We ran PBEsol on the neutral P vacancy (next to 7 Co and 2 Nb) in niobium cobalt phosphide Nb2Co12P7 in No. 174 (42-atom supercell, referenced to the pure elements) and found that its energy of formation is 3.92 eV.

We ran HSE06 on the (100) surface of Sr3Al2Sn2 in Immm (6.7 Å film) (remark: doubtful: it includes the strain energy of another functional's geometry) and found that its surface energy γ is 0.89 J/m2.

We ran HSE06 on a film with its surfaces parallel to the (10-10) planes of iron germanide Fe2Ge (~11 Å thick, outermost Fe replaced by Co) and found that its net magnetic moment μ is 1.75 μ_B/atom.

We ran LDA on a S dopant on a N site in MoNa5NO4 in No. 63 (1 in every 4 substituted) (remark: doubtful: differences from other cells or methods may come from unequal k-meshes, smearings or other settings) and found that its max. atomic spin moment m_s is 0.754 μB.

When an Ir dopant on a Ti site (12-fold site) in titanium selenide Ti5Se4 in No. 87 (1 in every 15 substituted) is calculated with PBEsol, the N(E) within ~0.4 eV of E_F is 0.735 states/eV per atom.

When the (11-20) surface of rubidium scandium telluride RbScTe2 in No. 166 (8.5 Å thick layer) is calculated with LDA, the electron affinity is 3.08 eV.

We ran Hartree-Fock on copper(II) orthovanadate (Cu3V2O8) in No. 2 (remark: doubtful: the cell isn't fully relaxed) and found that its max. atomic spin moment m_s is 0.946 μB.

We ran r2SCAN on a film with its surfaces parallel to the (110) planes of Sr4Mg3 intermetallic (~9 Å thick, outermost Mg replaced by Zn) and found that its WF is 2.49 eV.

When the (10-10) surface of calcium tantalum nitride CaTaN2 in No. 166 (5.4 Å thick layer) is calculated with MACE-MPA-0 (machine-learned potential), the surface energy γ is 1.61 J/m2.

We ran rev-vdW-DF2 on TiMoSe2Te2 in P3m1 and found that its N(E) within ~0.4 eV of E_F is 0.508 states/eV per atom.

We ran r2SCAN on Rh3Al4 intermetallic in No. 12 and found that its volume per atom is 14.6 A^3/atom.

When an In dopant on a Zn site in ZnCu2SiSe2Te2 in No. 5 (In doping level: 25%) is calculated with r2SCAN, the lattice parameter along the a axis is 12.72 Å, the lattice parameter b is 5.850 Å, the c is 5.830 Å, the average distance from the dopant site to its 4 nearest neighbors is 2.788 Å and the ΔV_atom/V_atom is 2.491 %.